Simulation summary

Task: estimate the r²SCAN, from the Fermi surface result for Pt3Cd2 [R32].
Answer: mean plasma frequency 3.60 eV

Q: What does r²SCAN, from the Fermi surface give for Ti₂GaN MAX phase?
A: The mean plasma frequency is 3.82 eV.

Q: What does r²SCAN+rVV10, from the Fermi surface give for CaSn₂Sb₂ [R-3m, #166]?
A: The mean plasma frequency is 1.12 eV.

Task: estimate the r²SCAN, from the Fermi surface result for NbTe3 [Cmcm].
Answer: mean plasma frequency 3.13 eV

Task: estimate the r²SCAN, from the Fermi surface result for Hf₂Se₃ [Cc, #9].
Answer: mean plasma frequency 3.02 eV

Q: What does r²SCAN, from the Fermi surface give for Y₅Ge₂Sb₂ [Cmce, #64]?
A: The mean plasma frequency is 1.81 eV.

Task: estimate the r²SCAN+rVV10, from the Fermi surface result for CaRhAs₂ [Pnma, #62].
Answer: mean plasma frequency 3.06 eV

Task: estimate the r²SCAN, from the Fermi surface result for Mg₃Ni₄Al₂ [P-3m1, #164].
Answer: mean plasma frequency 4.54 eV

Q: What does r²SCAN, from the Fermi surface give for Pt₃Si₂ [Cmcm, #63]?
A: The mean plasma frequency is 5.57 eV.

Q: What does r²SCAN, from the Fermi surface give for MnFeAs [P-62m, #189]?
A: The mean plasma frequency is 2.15 eV.

Q: What does r²SCAN+rVV10, from the Fermi surface give for B2 YRh?
A: The mean plasma frequency is 4.55 eV.

Task: estimate the r²SCAN, from the Fermi surface result for ZrTi₂C [Cmmm, #65].
Answer: mean plasma frequency 3.89 eV

Task: estimate the r²SCAN, from the Fermi surface result for Y₅Si₂Sb₂ [Cmce, #64].
Answer: mean plasma frequency 1.94 eV

Task: estimate the r²SCAN, from the Fermi surface result for TaAu₃ [I4/mmm, #139].
Answer: mean plasma frequency 4.37 eV

Task: estimate the r²SCAN+rVV10, from the Fermi surface result for β-diniobium nitride [P-31m, #162].
Answer: mean plasma frequency 3.91 eV

Q: What does r²SCAN, from the Fermi surface give for Zr₂PTe₂ [R-3m, #166]?
A: The mean plasma frequency is 3.69 eV.